- InCl3(ads) on bare β-phase Ga2O3(010), coverage 0.73 × 10¹⁴ cm⁻², molecular state: r²SCAN+rVV10 (remark: partly dissociated, with a bond stretched by over 18%; the surface is metastable, as it has a lower form; a bond of the surface opens) closest bonding distance of adsorbate Cl to surface Ga 2.24 Å, closest bonding distance of adsorbate In to surface O 2.05 Å, largest change in d(In–Cl) from the free to the adsorbed molecule 0.427 Å
- AlCl3 on GaN(0001) carrying F at a 3:4 ratio to the top Ga atoms, coverage 0.95 × 10¹⁴ cm⁻², molecular state: r²SCAN+rVV10 (remark: partly dissociated, with a bond stretched by over 18%; the slab has an unscreened polarization field; at best metastable, as a reacted form is lower in r2SCAN+rVV10; a bond of the surface opens) closest bonding distance of adsorbate Cl to surface Ga 2.27 Å, closest bonding distance of adsorbate Al to surface F 1.73 Å, largest change in d(Al–Cl) from the free to the adsorbed molecule 0.432 Å